crystal & method & remark & result \\
\hline
wurtzite-stannite Cu$_2$MgSiS$_4$(010) on cubic SrTiO$_3$(100) & r2SCAN+rVV10 & - & ideal work of separation 0.558 J m⁻²; smallest cross-interface atomic separation 1.97 angstrom; interface dipole Δ 0.146 eV \\
hexagonal Tb(0001) on hexagonal NbB$_2$(0001) & r2SCAN+rVV10 & - & ideal work of separation 4.70 J m⁻²; smallest cross-interface atomic separation 2.60 angstrom; work function of Tb minus that of NbB$_2$ -3.03 eV \\
Fm-3m CsF(100) on F-43m TmNiSb(110) & r2SCAN+rVV10 & - & ideal work of separation 0.896 J m⁻²; smallest cross-interface atomic separation 2.13 angstrom; interface dipole Δ -3.31 eV \\
trigonal Co$_2$AlSi$_2$(01$\bar{1}$1) on hexagonal WC(10$\bar{1}$0) & r2SCAN+rVV10 & - & ideal work of separation 3.46 J m⁻²; smallest cross-interface atomic separation 1.85 angstrom; work function of Co$_2$AlSi$_2$ minus that of WC -0.813 eV \\
CaCu5-type YCo$_5$(11$\bar{2}$1) on hexagonal VP(10$\bar{1}$0) & r2SCAN+rVV10 & - & ideal work of separation 3.89 J m⁻²; smallest cross-interface atomic separation 2.17 angstrom; work function of YCo$_5$ minus that of VP -0.899 eV \\
tetragonal Ga$_2$AsP(112) [zincblende (110)] on orthorhombic Sr$_2$PdO$_3$(001) & r2SCAN+rVV10 & - & ideal work of separation 0.595 J m⁻²; smallest cross-interface atomic separation 1.88 angstrom; interface dipole Δ 1.91 eV \\
Pbcn AlTaO4(001) on P212121 BaGeO3(001) & r2SCAN+rVV10 & - & ideal work of separation 1.30 J m⁻²; smallest cross-interface atomic separation 2.14 angstrom; interface dipole Δ 3.13 eV \\
tetragonal LaOF(100) on tetragonal AlGaAs$_2$(100) [zincblende (110)] & r2SCAN+rVV10 & - & ideal work of separation 1.83 J m⁻²; smallest cross-interface atomic separation 1.79 angstrom; interface dipole Δ -3.07 eV \\
Pnma BiCuS2(001) on Pnma Sn2S3(001) & r2SCAN+rVV10 & - & ideal work of separation 0.281 J m⁻²; smallest cross-interface atomic separation 2.34 angstrom; interface dipole Δ 0.231 eV \\
hexagonal Ta$_4$AlC$_3$(0001) on cubic BaSe(100) & r2SCAN+rVV10 & this method failed a lab check: work of separation & ideal work of separation 1.21 J m⁻² \\
Ia-3 Lu2O3(110) on P-3m1 La2O3(0001) & r2SCAN+rVV10 & - & ideal work of separation 1.41 J m⁻²; smallest cross-interface atomic separation 2.09 angstrom; interface dipole Δ -0.310 eV \\
I4/mmm Sm2O2Te(103) on I-42d CuGaSe2(101) & r2SCAN+rVV10 & - & ideal work of separation 0.579 J m⁻²; smallest cross-interface atomic separation 1.93 angstrom; interface dipole Δ -0.658 eV \\
Pm-3n V3Ge(110) on F-43m ZnSe(110) & r2SCAN+rVV10 & this method failed a lab check: work of separation & ideal work of separation 2.54 J m⁻² \\
body-centered cubic Na(110) on hexagonal Tb(10$\bar{1}$1), fit 3 & r2SCAN+rVV10 & - & ideal work of separation 0.987 J m⁻²; smallest cross-interface atomic separation 3.48 angstrom; work function of Na minus that of Tb -0.351 eV \\
cubic NaBr(100) on orthorhombic KCuO$_2$(010) & r2SCAN+rVV10 & - & ideal work of separation 0.191 J m⁻²; smallest cross-interface atomic separation 3.15 angstrom; interface dipole Δ 0.669 eV \\
YOF(0001) (rhombohedral oxyfluoride structure) covered by Au(001) & r2SCAN+rVV10 & this method failed a lab check: a work of adhesion's change between two substrates & ideal work of separation 0.460 J m⁻²; metal–substrate work of adhesion W$_a$ (not exceeding 2σ_metal) 0.464 J m⁻²; contact angle 132 deg \\
tetragonal Pd$_4$S(110) on orthorhombic PtGe(011) & r2SCAN+rVV10 & - & ideal work of separation 2.97 J m⁻²; smallest cross-interface atomic separation 2.44 angstrom; work function of Pd$_4$S minus that of PtGe -0.207 eV \\
TiO$_2$(112) (I4$_1$/amd) on cubic ZnSe(110) & r2SCAN+rVV10 & - & ideal work of separation 0.274 J m⁻²; smallest cross-interface atomic separation 1.90 angstrom; interface dipole Δ -0.172 eV \\
NaCl-type NdN(100) on cubic SrO(100) & r2SCAN+rVV10 & - & ideal work of separation 1.71 J m⁻²; smallest cross-interface atomic separation 2.57 angstrom; interface dipole Δ 1.32 eV \\
tetragonal CuGaS$_2$(110) on cubic ScNiSb(110) & r2SCAN+rVV10 & - & ideal work of separation 1.37 J m⁻²; smallest cross-interface atomic separation 2.25 angstrom; interface dipole Δ 1.10 eV \\
CsCl-type HoMg(110) on face-centered cubic Al(111), fit 3 & r2SCAN+rVV10 & - & ideal work of separation 2.24 J m⁻²; smallest cross-interface atomic separation 2.74 angstrom; work function of HoMg minus that of Al -0.294 eV \\
CsCl-type TiRe(110) on tetragonal AgInSe$_2$(110) & r2SCAN+rVV10 & this method failed a lab check: work of separation & ideal work of separation 2.28 J m⁻² \\
N-terminated Ta$_2$N($\bar{1}$2$\bar{1}$1) (ε-Fe2N structure) covered by AgMg(110) & r2SCAN+rVV10 & - & ideal work of separation 2.02 J m⁻²; metal–substrate work of adhesion W$_a$ (not exceeding 2σ_metal) 2.02 J m⁻²; contact angle 31.7 deg; interlayer distance at the interface 1.59 angstrom \\
tetragonal MoB(001) on cubic Ir(100) & r2SCAN+rVV10 & - & ideal work of separation 5.54 J m⁻²; smallest cross-interface atomic separation 2.02 angstrom; work function of MoB minus that of Ir -1.05 eV \\
orthorhombic CaH$_2$(001) on cubic CsBr(110), fit 2 & r2SCAN+rVV10 & - & ideal work of separation 0.737 J m⁻²; smallest cross-interface atomic separation 2.85 angstrom; interface dipole Δ 0.474 eV \\
cubic Nb$_3$Al$_2$C(100) on cubic TiC(100) & r2SCAN+rVV10 & - & ideal work of separation 3.56 J m⁻²; smallest cross-interface atomic separation 1.43 angstrom; work function of Nb$_3$Al$_2$C minus that of TiC -0.464 eV \\
face-centered cubic Rh(100) on cubic Cu$_3$VS$_4$(100), fit 2 & r2SCAN+rVV10 & this method failed a lab check: work of separation & ideal work of separation 2.13 J m⁻² \\
cubic TiIr$_3$(100) on cubic CdSe(100) & r2SCAN+rVV10 & this method failed a lab check: work of separation & ideal work of separation 2.55 J m⁻² \\
half-Heusler LiAlGe(110) on hexagonal WSe$_2$(0001) & r2SCAN+rVV10 & - & ideal work of separation 0.319 J m⁻²; smallest cross-interface atomic separation 2.82 angstrom; interface dipole Δ -0.150 eV \\
orthorhombic Sr$_2$Ge(001) on monoclinic YTaO$_4$(001) & r2SCAN+rVV10 & - & ideal work of separation 0.997 J m⁻²; smallest cross-interface atomic separation 2.42 angstrom; interface dipole Δ -1.91 eV \\
fcc Ni(100) on tetragonal MnAl(001) & r2SCAN+rVV10 & - & ideal work of separation 4.62 J m⁻²; smallest cross-interface atomic separation 2.32 angstrom; work function of Ni minus that of MnAl 0.598 eV \\
hexagonal MoTe$_2$(0001) on rhombohedral Al$_2$O$_3$(0001) & r2SCAN+rVV10 & - & ideal work of separation 0.462 J m⁻²; smallest cross-interface atomic separation 2.98 angstrom; interface dipole Δ -0.383 eV \\